SiClI3(ads) → SiI3(ads) + Cl(ads) on CoSi(100) with mixed Co/Si termination by optB88-vdW//rev-vdW-DF2 (remark: the same calculation in rev-vdW-DF2 missed its lab check; an adsorbate has partly split) → Ea from the adsorbed reactant 1.07 eV
gaseous Sb(NMe2)2⁺, singlet, cation of: bis(dimethylamido)antimony by ωB97X-D3(BJ) → ZPE 4.534 eV
C2H5* dissociation into CH3* and CH2* on Ni(111) by RPBE//rev-vdW-DF2 → Ea from the adsorbed reactant 1.07 eV
4H-SiC in P63mc, native C interstitial complexed with a native C interstitial, 4H polytype, charge 0, Cs symmetry, atom: one of the defect's two C, with 2 C and 1 Si as neighbours by r2SCAN → largest eigenvalue of the on-site force-constant matrix (all other atoms held fixed) 79.5 eV/Å², second-largest eigenvalue of the single-atom Hessian (all other atoms frozen) 49.6 eV/Å², self-force constant along the softest principal axis with the rest of the lattice frozen 9.56 eV/Å²
amorphous-phase Si4O5N2, one H2O molecule, at rest in the lowest-energy site of one cell, centered 2.26 Å from the nearest atom of the pristine glass, shortest contact H–O 2.05 Å by r2SCAN+rVV10 (remark: a learned potential made the glass; for the intact gas, which may also react with the glass) → rigid-host harmonic frequency ω of guest mode 7 (in descending order of frequency) 300 cm^-1, rigid-host harmonic frequency ω of guest mode 8 (in descending order of frequency) 280 cm^-1, rigid-host harmonic frequency ω of guest mode 9 (in descending order of frequency) 190 cm^-1
the gas-phase reaction SiMe3Cl + H2O → SiMe2Cl(OH) + CH4 by CCSD(T)//PBE0-D3(BJ) → reaction enthalpy at 298 K -104.6 kJ mol⁻¹
Ga-La co-doped wurtzite AlN with 4.17% Ga and 4.17% La on the cation sites, cell and ions relaxed to zero stress, single Al44Ga2La2N48 SQS cell by r2SCAN+rVV10 → stiffened longitudinal acoustic velocity along c 10.29 km s⁻¹
aqueous-phase F⁻-induced Si–O cleavage of the borosilicate glass model SiF3–OB(OH)2, 3 extra explicit H2O, [etchant] = 1 M, associative pathway by ωB97M-V/SMD//B3LYP-D4 (remark: this method missed its lab check) → free energy of the pre-reaction complex with respect to the isolated reactants at 25 °C 13.5 kJ mol⁻¹, G(first intermediate, adduct) − G(separated reactants) at 25 °C -39.7 kJ mol⁻¹, G_rel(TS2) at 25 °C (Si–O bond making, isolated reactants = 0) -22.1 kJ mol⁻¹, ΔG of the second intermediate vs. separated reactants (adduct, 25 °C) -37.3 kJ mol⁻¹, Gibbs free energy change at 25 °C from the separated reactants to the third transition state (3 H transfers) -1.8 kJ mol⁻¹, Int3 adduct free energy vs. free reactants (25 °C) -25.0 kJ mol⁻¹
5-layer MoS2 with AbA BcB AbA CaC AcA stacking, stacking sequence read from the bottom up, capital letters denote anions by optB86b-vdW (remark: not checked against measurements) → vdW gap d_vdW between layers 1 and 2 from the bottom (atomic plane to atomic plane) 3.036 Å, vdW gap d_vdW between layers 2 and 3 from the bottom (atomic plane to atomic plane) 3.035 Å, vdW gap d_vdW between layers 3 and 4 from the bottom (atomic plane to atomic plane) 3.036 Å, vdW gap d_vdW between layers 4 and 5 from the bottom (atomic plane to atomic plane) 3.060 Å
reaction of H2O with GeH(OH)2(SiH3) in water to give H2 and Ge(OH)3(SiH3), undissociated species, c = 1 mol/L, pure H2O as implicit solvent only by ωB97M-V/C-PCM//B3LYP-D4 (remark: checked against only a few measurements) → ΔG_rxn at 25 °C -29.4 kJ mol⁻¹
β-Ga2O3 in C2/m, O vacancy complexed with H in an interstitial position, O site surrounded by 3 Ga atoms averaging 1.91 Å away, m_tot(q = +3) = 0 μB, m_tot(q = +2) = 1 μB, q = +3 not in its ground-state configuration by HSE06 (remark: it has rearranged away from the named sites; one charge is never the lowest (negative U); the pair isn't bound at some charges; the host also self-traps holes; such energies were too low in their lab check) → vertical photoluminescence energy for hole capture at charge +2 0.46 eV
aqueous cleavage of the Hf-O bond of Hf(OH)3-OZr(OH)3 (a cluster model of doped or mixed HfO2) by acid hydrolysis with H3O⁺, reactants plus 3 explicit H2O, etchant conc. 1 M, hydrolysis route by r2SCAN-D4/SMD//B3LYP-D4 (remark: this method missed its lab check; the metal has fewer neighbors than in many solids, so may react far more easily than its film; the metal may hold too few waters; ωB97M-V's barriers on metals are below measured ones; forms with a further bridge, which can be much lower, were left out) → Gibbs energy of activation at 25 °C taken as the largest increase from the reactants or any preceding minimum 52.5 kJ mol⁻¹, log10 of the Eyring rate constant per bond (s⁻¹) at 25 °C and 1 M etchant 3.6